{"formula": "MgNb3Ir4", "sg": "P4/mmm", "xc": "r2SCAN", "interband ε2 (3 eV)": 22, "interband ε2 (5 eV)": 14}
{"formula": "Y2Ir3Al", "sg": "R-3m", "xc": "r2SCAN", "interband ε2 (3 eV)": 16, "interband ε2 (5 eV)": 7.5}
{"formula": "NiCu3", "sg": "R-3m", "xc": "r2SCAN", "interband ε2 (0.5 eV)": 61, "interband ε2 (0.75 eV)": 43, "interband ε2 (1 eV)": 29, "interband ε2 (1.25 eV)": 21, "interband ε2 (1.5 eV)": 17, "interband ε2 (2 eV)": 15}
{"formula": "YPtSn2", "sg": "P4/nmm", "xc": "r2SCAN", "interband ε2 (3 eV)": 16, "interband ε2 (5 eV)": 9.2}